S at the (11-22)[1-100] symmetric tilt grain boundary in hcp Ru, substituting for Ru 1.2 Å from the boundary plane, one solute atom per 0.95 nm²
functional: DFT-r2SCAN
remark: this method missed its lab check
segregation energy from a substitutional site in bulk Ru (negative if bound): -0.89 eV